| formula | symmetry | system | functional | remark | result |
|---|---|---|---|---|---|
| (110) surface of diamond covered with hydrogen except at the reaction site | - | reaction NH3(g) → NH2* + H* (dissociative adsorption) at two bonded surface atoms (bare C and bare C), A = 1.07 nm² per surface cell | rev-vdW-DF2//r²SCAN+rVV10 | r2SCAN+rVV10 missed its lab check on barriers | activation barrier (from the adsorbed state) 1.10 eV; transition-state energy (relative to the separated reactants) 0.86 eV; reverse barrier 2.73 eV |
| zeta-Nb2O5 | - | Fe replacing Nb | r²SCAN with HSE06 band edges | less sure for a partly filled d or f shell; the host's gap is unsure; this method missed its lab check | transition level above valence band (+6/+3) 0.99 eV; transition level below conduction band (+6/+3) 3.07 eV; transition level above valence band (-2/-3) 3.57 eV; transition level below conduction band (-2/-3) 0.49 eV |
| corundum (Al2O3) | - | C replacing Al neighboring Zr replacing Al, charge -1, spin 1/2, about C1 symmetry, nucleus: O with 3 Al at 1.77 to 1.88 Å, 2.45 Å from the atom with the most spin | PBEsol on HSE06 geometries | this charge is never the stable one | isotropic ¹⁷O hyperfine coupling a -23.5 MHz; axial ¹⁷O hyperfine coupling b (A∥ = a + 2b) -5.40 MHz; quadrupole coupling eQVzz/h of ¹⁷O 3.00 MHz; net spin on the atom (in its Voronoi cell) 0.034 electrons |
| α-quartz SiO2 | - | Hf replacing Si neighboring Sn replacing Si, +1 charge state, S = 1/2, symmetry close to C1 | HSE | - | net spin on all the Hf atoms -0.01 electrons; net spin on all the O atoms 1.02 electrons; net spin on all the Si atoms 0.00 electrons; net spin on all the Sn atoms -0.01 electrons |
| atomic selenium (one atom) on free-standing pristine ML 1H-WSe2 | - | - | rev-vdW-DF2 on r²SCAN+rVV10 geometries | r2SCAN+rVV10 missed the one such barrier measured; bonds of the sheet break open; new bonds form within the sheet; the atom probably desorbs more easily than it passes; the top is a crossing of two spin states, not a saddle; changing places with one of the sheet's atoms may be far easier; partly strain, at r2SCAN+rVV10's lattice constant | barrier to pass through the sheet from where it lands 5.19 eV |
| rutile GeO2 | P42/mnm | Tc on Ge's site, net spin 1 μB at charge +2 and 2 μB at charge +1 | HISS | such values missed their lab check | vertical emission energy if radiative (electron capture at charge +2) 3.42 eV; vertical photoionization energy (hole release from charge +2) 1.62 eV |
| wurtzite ZnO with Li on 25% of the cation sites and In on 25% of the cation sites | - | stress-free, one quasi-random Zn24Li12In12O48 cell, uniform polarization reversal through the layered hexagonal structure | r²SCAN+rVV10 | this method missed its lab check; real films switch at far lower fields | intrinsic coercive field from the path's steepest slope (forward) 5.7 MV/cm; intrinsic coercive field from the path's steepest slope (backward) 6.5 MV/cm |
| aqueous oxidation of the Si-P bond of Si(OH)3-PH2 (a cluster model of phosphorus-doped silicon) by H2O2 | - | stepwise oxidation mechanism, 3 additional explicit waters, etchant concentration 1 mol/L | ωB97M-V/C-PCM//B3LYP-D4 | this method missed its lab check; a lower path may exist | Gibbs energy barrier at 25 °C (largest rise from the reactants or any minimum reached first) 115.8 kJ/mol; log10 of the Eyring rate per bond in s⁻¹ (25 °C, 1 mol/L of etchant) -7.5 |
| the reaction MoCp(CO)2(NO)(g) + 3/2 HCHO(g) → Mo(s) + 3/2 C2H2(g) + HCN(g) + 9/2 CO(g) + 2 H2(g) | - | - | ωB97M(2) with measured sublimation enthalpies | the same calculation in ωB97M-V missed its lab check | reaction enthalpy at 298 K 4.21 eV |
| TiSi2 | Fddd | free-standing 0.87 nm thick (111) film, with a the shortest axis and c the longest, 14 atomic layers, both faces Si-terminated and cut 0.28 Å above the next Si layer, with 4.4 N atoms/nm² adsorbed in an ordered layer on the top face | PBEsol on rescaled r²SCAN geometries | not checked against measurements; for the clean film: partly reconstructed from the ideal cut | adsorption energy per N atom (against ½ N2, negative if bound, without zero-point energy) -1.29 eV |
| 2H-AlN | - | B replacing Al neighboring Li replacing Al, charge -1, spin 1/2, about C1 symmetry, nucleus: B with 4 N at 1.60 to 1.67 Å, part of the defect, 1.6 Å from the atom with the most spin | HSE | in a test radical the isotropic part was over 25% off the all-electron value | isotropic ¹¹B hyperfine coupling a -22.8 MHz; axial ¹¹B hyperfine coupling b (A∥ = a + 2b) 2.53 MHz |
| adsorbed WF6 on clean InAs(110) | - | not dissociated, surface concentration 0.64E14 cm-2 | RPBE-D3//r²SCAN+rVV10 | the same calculation in r2SCAN+rVV10 missed its lab check | adsorption energy (negative if bound) -0.32 eV |
| Ga2O3 in the amorphous phase | - | O atom (bonded to 3 Ga; 2.83 Å from the defect) at an O vacancy with one H 3.0 Å away (charge -1; as H on metal; the missing O was bonded to 3 Ga; the metals nearest to the vacant site are Ga at 1.5 Å, Ga at 1.8 Å, Ga at 2.3 Å, Ga at 3.2 Å and Ga at 3.5 Å) | LAK on r²SCAN geometries | such values missed their lab check; a learned potential made the glass; metals trap two of the electrons | quadrupole coupling C_Q of ¹⁷O 5.67 MHz |
| monoclinic HfO2 | - | Ca replacing Hf neighboring Cu at an interstitial site, charge +2, spin 1/2, about C1 symmetry, nucleus: Ca with 7 O at 2.18 to 2.39 Å and 1 Cu at 2.56 Å, part of the defect, 2.37 Å from the atom with the most spin | HSE | the isotropic part lacks core polarization | isotropic ⁴³Ca hyperfine coupling a -2.67 MHz; axial ⁴³Ca hyperfine coupling b (A∥ = a + 2b) -1.41 MHz |
| C_Si + H near the 4H-SiC/SiO2 interface (polar faces) | - | distance from interface 2 3.8 Å, within 4H-SiC, (000-1) C-face in contact with SiO2 | r²SCAN | one site in one model; not checked against measurements | binding energy (positive if bound) relative to a free H atom (Fermi level at the CBM of 4H-SiC) 2.31 eV |
| bimolecular gas-phase insertion step GeH2 + GeCl4 → GeH2ClGeCl3 | - | - | transition-state theory with Eckart tunneling on CCSD(T)//ωB97X-D3(BJ) | the same calculation in ωB97M-V missed its lab check on rates; overstated, as the saddle lies below the reactants; may be far slower at low pressure; its basis overbinds saddles with such heavy atoms, so the barrier is probably too low | log10 of the rate constant in cm³ molecule⁻¹ s⁻¹ (100 °C, high-pressure limit) -13.8; log10 of the rate constant in cm³ molecule⁻¹ s⁻¹ (200 °C, high-pressure limit) -13.7; log10 of the rate constant in cm³ molecule⁻¹ s⁻¹ (300 °C, high-pressure limit) -13.7; log10 of the rate constant in cm³ molecule⁻¹ s⁻¹ (400 °C, high-pressure limit) -13.6 |
| 4H-SiC(0001) slab whose top-layer Si atoms are each capped with a single H | - | etch step (*C)3Si• + IF5(g) → (*C)3SiF + IF4(g) (the dangling bond taking F from IF5), simulation cell of 0.98 nm² | HSE06-D3(BJ)//r²SCAN+rVV10 with a ωB97M-V cluster correction | not checked against measurements; on the hexagonally stacked one of this polytype's two terraces | adsorption energy before reaction (negative if bound) -0.17 eV; reaction energy (from the separated reactants to the separated products) -2.77 eV; reaction energy (from the separated reactants to the adsorbed products, before desorption) -3.17 eV; desorption energy of the gaseous product 0.39 eV |
| interstitial O in a non-crystalline In-Ga-Zn mixed oxide (In:Ga:Zn = 3:2:1 by moles of metal) | - | where it rests as peroxide at charge 0, bond lengths O–In 2.11, 2.34, 2.56 Å on one oxygen end and O–In 2.17, 2.26, 2.31 Å on the other | HSE | a learned potential made the glass; not checked against measurements, and a related check on crystals missed; a single hole may be bound too weakly; one site in one model; includes a lasting rearrangement of the glass | transition level below conduction band (0/-1) 0.72 eV |
| amorphous In-Zn mixed oxide with a molar In-to-Zn ratio of 5:1 | - | In atom (neighbours O at 2.18, 2.24, 2.28, 2.34, 2.39 and 2.54 Å; H at 1.82 Å; nearest metal In at 3.26 Å; 1.82 Å from the defect) at an O vacancy with one H 2.3 Å away (charge 0; as H on metal; the missing O was bonded to 3 In; the metals nearest to the vacant site are In at 1.9 Å, In at 2.1 Å, In at 2.2 Å, In at 2.9 Å and In at 3.3 Å) | LAK on r²SCAN geometries | not checked against measurements; a learned potential made the glass; it may ionize in a larger cell; the isotropic part lacks core polarization; this form is never the stable one in HSE06 | isotropic ¹¹⁵In hyperfine coupling 172 MHz; principal ¹¹⁵In hyperfine value (smallest in size) 163 MHz; principal ¹¹⁵In hyperfine value (middle in size) 164 MHz; principal ¹¹⁵In hyperfine value (largest in size) 189 MHz |
| Pd | Fm-3m | stretched along [100], otherwise unconstrained | r²SCAN | a lower, probably false magnetic state was set aside; past the first instability in r2SCAN | shortest Pd-Pd distance (among the unstrained crystal's neighbours, at the highest stress) 2.57 Å; longest Pd-Pd distance (among the unstrained crystal's neighbours, at the highest stress) 3.24 Å |
| Pt(111)/wz-AlN(0001)/Pt(111) heterostructure under short-circuit conditions | - | 8 cation planes thick, fcc Pt strained to fit the film, abrupt single-domain model, with 1/3 N removed for each outermost cation at its top interface, polarized toward the top interface, planes counted from the interface that the polarization points away from | r²SCAN+rVV10 | not checked against measurements; an electrode reconstructed | density of states at the Fermi level in cation plane 7 0.010 per eV per cation; density of states at the Fermi level in cation plane 8 0.026 per eV per cation |
| MFM capacitor at 0 V (ferroelectric: tetragonal P4mm BaTiO3 (001), both electrodes: Fe (001)) | - | 16 cation planes thick, ending in TiO2 below and BaO above, bcc Fe strained to fit the film, abrupt single-domain model, polarized away from the top interface, planes counted from the interface that the polarization points away from | r²SCAN+rVV10 | not checked against measurements | density of states at the Fermi level in cation plane 7 0.0012 per eV per cation; density of states at the Fermi level in cation plane 8 0.097 per eV per cation; density of states at the Fermi level in cation plane 9 0.0013 per eV per cation; density of states at the Fermi level in cation plane 10 0.099 per eV per cation; density of states at the Fermi level in cation plane 11 0.0013 per eV per cation; density of states at the Fermi level in cation plane 12 0.10 per eV per cation |
| amorphous In-Zn oxide (In:Zn = 1:2) | - | O atom (neighbours Zn at 2.05 Å (which has 4 O), In at 2.19 Å (5 O), In at 2.22 Å (6 O), In at 2.30 Å (5 O), Zn at 2.33 Å (5 O)), defect-free, quenched sample 1, 1 eV broadening, energy scale calibrated to ZnO's measured peak | LAK with a full core hole on r²SCAN geometries | not checked against measurements; a learned potential made the glass | peak cross-section of the O K-edge absorption (1st of 3 peaks) 1.14 Mb; peak cross-section of the O K-edge absorption (2nd of 3 peaks) 0.66 Mb; peak cross-section of the O K-edge absorption (3rd of 3 peaks) 0.59 Mb |
| amorphous phase of Ru36W54N10 | - | prepared by the melt-quenching technique | r²SCAN on PBEsol geometries | a learned potential made the glass | rough share of the projected density of states at the Fermi level (on Ru) 46 %; rough share of the projected density of states at the Fermi level (on W) 53 %; rough share of the projected density of states at the Fermi level (on N) 1 % |
| reaction NiCp2* → Ni(cyclo[CCHCHCHCH])(Cp)* + H* on Ni/Si-terminated NiSi(111) precovered with 7.8 Ni per nm² | - | in-plane cell area 1.54 nm² | harmonic transition-state theory on RPBE//rev-vdW-DF2 | an adsorbate's ring lies on the surface, and has nearly left its metal; the barrier may be far too high, as the path may not begin at the reactant's lowest pose; may be too fast, as any rise to the separated fragments isn't counted | log10 of the forward rate constant in s⁻¹ (200 °C) 4.8; log10 of the forward rate constant in s⁻¹ (300 °C) 6.4; log10 of the forward rate constant in s⁻¹ (400 °C) 7.5 |
| hydrogenated amorphous silicon-carbon alloy (a-SiC:H) with 42 at.% H (model composition Si40C44H60) | - | reaction Si-C + CH3OH → Si-OCH3 + H-C of one molecule with one Si-C bond, for cleavage of one typical Si–C bond of length 1.89 Å, Si center bound to 4 C, departing C bound to 2 H and 2 Si, angles at C of 105°, 107° and 115° to the bond | rev-vdW-DF2 on r²SCAN+rVV10 geometries | not checked against measurements; the glass is a bond-switching model | energy of the molecule beside the bond before it reacts (relative to the free gas and the empty glass) 0.22 eV |
| rutile TiO2 | P42/mnm | Al replacing Ti neighboring Mg replacing Ti, charge 0, spin 1/2, about C1 symmetry, nucleus: Ti with 6 O at 1.79 to 2.23 Å, 2.23 Å from the atom with the most spin | r²SCAN on HSE06 geometries | a lower, rearranged state exists | quadrupole coupling eQVzz/h of ⁴⁷Ti -45.4 MHz; net spin on the atom (in its Voronoi cell) -0.006 electrons |
| CH3CNCH3* → CH3CNCH2* + H* step on a θ-CuAl2(101) slab with mixed Al/Cu termination | - | - | rev-vdW-DF2 | - | C-H distance in the transition state (breaking bond) 1.79 Å; magnitude of the transition state's imaginary frequency (rigid slab) 630 cm-1; net Bader charge on the adsorbate in the transition state -1.66 e; zero-point correction to the forward barrier -0.17 eV |
| monolayer of WS2 | - | one impact of a neutral 15 eV Ar atom, incident along the normal, aimed at a point 0.1 Å from the middle of the widest gap between the top atoms, on a line that passes 1.73 Å from S at the top and 1.87 Å from S at the top, slab at 0 K, depths below the host's highest atom, negative above it | r²SCAN molecular dynamics | one trajectory, not a mean | kinetic energy of the projectile (at 72.1 fs) 3.01 eV; kinetic energy of the projectile (at 86 fs) 6.78 eV; kinetic energy of the projectile (at 96.9 fs) 8.05 eV; kinetic energy of the projectile (at 107.2 fs) 8.24 eV |
| N dangling bond (backed by three Ga) near the interface of Al2O3 on GaN(0001) | - | 1.0 Å into the GaN from interface 2, the N face, (000-1), of GaN against Al2O3, total charge 0, reaction: N-H + H′2 → N-H′ + HH′ | HISS | one path at one site in one model; not checked against measurements | forward barrier 3.42 eV; reverse barrier 3.43 eV; reaction energy (final less initial state) 0.00 eV |
| P42/mnm SnO2 containing 5.7×10²⁰ Pb atoms/cm³ in place of 2.08% of the Sn atoms | - | periodic neutral impurities, r2SCAN lattice of the undoped host, spin-orbit coupling neglected | TASK on r²SCAN geometries | the same calculation in HSE06 missed its lab check | theoretical change in the band gap on doping (between the host-like band edges) -0.104 eV |
| Al7BN8 | Cm | Sr replacing B, ordered alloy | r²SCAN | - | Bader charge of the Sr atom (defect charge -1) 1.41 e |